- Ti [P63/mmc], He migration by the interstitial mechanism, at the highest saddle for diffusion in three dimensions, He next to 4 Ti: r2SCAN nearest He–Ti separation 1.91 Å, He offset from the nearest ideal Ti position 1.73 Å, jump length of He 2.32 Å